YBi2ScO6 (R3); r²SCAN; theoretical lowest direct energy gap with spin–orbit effects: 3.20 eV
C9H12BIO5 (P-1); r2SCAN+rVV10; theoretical lowest direct energy gap with spin–orbit effects: 3.53 eV
Cs3YSb2 (Ibam); r2SCAN+rVV10; theoretical lowest direct energy gap with spin–orbit effects: 1.10 eV
K3Bi(PO4)2 (P21/m); r²SCAN; theoretical lowest direct energy gap with spin–orbit effects: 3.70 eV
Tl2(HF2)F (Immm); r2SCAN+rVV10; theoretical lowest direct energy gap with spin–orbit effects: 3.39 eV
RuBi4Br2 (C2/m); r2SCAN+rVV10; theoretical lowest direct energy gap with spin–orbit effects: 0.67 eV
TaIrCuAl (F-43m); r²SCAN; theoretical lowest direct energy gap with spin–orbit effects: 1.01 eV
Bi3AlSe6 (Cmc21); r2SCAN+rVV10; theoretical lowest direct energy gap with spin–orbit effects: 1.00 eV
Rb3PbMg2Cl9 (P-3m1); r2SCAN+rVV10; theoretical lowest direct energy gap with spin–orbit effects: 4.17 eV
Y6RuI10 (P-1); r2SCAN+rVV10; theoretical lowest direct energy gap with spin–orbit effects: 0.35 eV
C10H6Te2 (P-1); r2SCAN+rVV10; theoretical lowest direct energy gap with spin–orbit effects: 2.17 eV
Ra2LaTaO6 (C2/m); r²SCAN; theoretical lowest direct energy gap with spin–orbit effects: 4.08 eV
Pb(SeH)Br (C2/m); r2SCAN+rVV10; theoretical lowest direct energy gap with spin–orbit effects: 1.79 eV
TlAsClF3 (P-1); r²SCAN; theoretical lowest direct energy gap with spin–orbit effects: 4.33 eV
K2YBiTe4 (P2/m); r2SCAN+rVV10; theoretical lowest direct energy gap with spin–orbit effects: 1.29 eV
Cd2UWO8 (Cmmm); r²SCAN; theoretical lowest direct energy gap with spin–orbit effects: 1.71 eV